First-principles data

Compound, Space group, Method, Result
defect chalcopyrite ZnGa2Te4, -, r2SCAN, V/N 30.8 A^3/atom
tetragonal ordered BeGe0.5Si0.5P2, I-4, TASK, theoretical band gap 1.28 eV
rhombohedral Cd3InAlO6, R3m, r2SCAN, ΔHf -1.75 eV per atom
trigonal In2TiF6, P-3m1, r2SCAN, net spin moment 0.00 μ_B/atom